Simulation summary

Task: estimate the DFT-r2SCAN result for MgAlIn2 (space group I-4m2).
Answer: lattice parameter along the a axis 4.368 Å, unit-cell parameter c 9.225 Å, volumetric mass density 5.301 g/cc, avg. NN distance rNN 3.089 Å, min. Mg–1NN distance 3.089 Å and longest center-to-vertex distance in the Mg coordination polyhedron 3.176 Å

Q: What does DD-RSH-CAM give for MgCaO2 (space group R-3m) (keeping the MgCdO2 lattice)?
A: The calculated band gap Eg is 8.1 eV.

Task: estimate the DFT (LDA) result for Ba2Au (space group Cmce).
Answer: E_form -0.5 eV/atom

Task: estimate the DFT-HSE06 result for HfTaNbC2 (space group Imm2).
Answer: DOS within ~0.2 eV of EF 0.232 states/eV per atom, GH 150.3 GPa, polycrystalline Young's modulus (Hill) 369.6 GPa, VRH Poisson's ratio 0.229, longitudinal sound velocity vl (polycrystalline) 6.088 km/s and shear sound speed (polycrystalline) 3.609 km/s

Q: What does DFT-PBEsol give for SrMgCuGa (space group R3m)?
A: The DOS within ~0.2 eV of EF is 0.634 states/eV per atom, the GH is 21.23 GPa, the polycrystalline Young's modulus (Hill) is 53.91 GPa, the c11 is 99.12 GPa, the c12 is 26.73 GPa and the c13 is 22.10 GPa.

Q: What does PET-MAD-S 1.6 (machine-learned potential) give for Cs3NaAu2AsP (space group Pm)?
A: The E_form is -0.5 eV/atom.

Q: What does DFT-HSE06 give for KGaBr3 (space group C2/m)?
A: The calculated min. direct gap is 4.156 eV.

Q: What does TM give for yavapaiite-type BaGeP2O8?
A: The E_form is -2.4 eV/atom.